We ran DD-PBE0 on HSE06 geometries on a vacancy of Al in alpha-Al2O3 (R-3c) (charge -2, spin 1/2, about C1 symmetry, nucleus: Al with 6 O at 1.86 to 1.94 Å, 1.89 Å from the atom with the most spin) (remark: the isotropic part lacks core polarization) and found that its ²⁷Al isotropic hyperfine coupling constant is -20.1 MHz and its b(²⁷Al) = (A∥ − A_iso)/2 is 1.14 MHz.

When carbon replacing nitrogen in wurtzite AlN (P6_3mc) (charge 0, spin 1/2, about Cs symmetry, nucleus: Al with 3 N at 1.87 to 1.89 Å and 1 C at 2.03 Å, 2.03 Å from the atom with the most spin) is calculated with DD-PBE0 on HSE06 geometries (remark: the isotropic part lacks core polarization), the ²⁷Al isotropic hyperfine coupling constant is 52.7 MHz and the b(²⁷Al) = (A∥ − A_iso)/2 is 17.6 MHz.